Within PBE, Ti3Ni3Al2 (Pm, No. 6) (-2% uniaxial strain along [001]) is found to have a theoretical band gap of 0.00 eV.
Within LDA+U, Si2CO2 (I-4m2, No. 119) (remark: doubtful) is found to have a hole eff. mass (directional harmonic avg.) of 1.004 mₑ.
ordered Ga1.5Al0.5NAs (Cmm2, No. 35) (+1% biaxial strain in the (001) plane) was studied in PBEsol, where its DOS within ~0.2 eV of EF equals 0.118 states/eV per atom, its strain energy equals 1.177 meV per atom and its avg. in-plane stress (+ = tension) equals 1.334 GPa.
Within PBE, ordered Ge0.5Si0.5O2 (Cc, No. 9) (-1.6% biaxial strain in the (001) plane) is found to have a lattice parameter along the a axis of 5.036 Å, a b of 8.738 Å, a unit-cell parameter c of 8.549 Å, a mass density of 2.910 g/cm^3, a distance from oxygen to the closest atom in its first coordination shell of 1.634 Å and a lattice strain perpendicular to the (001) planes of 0.433 %.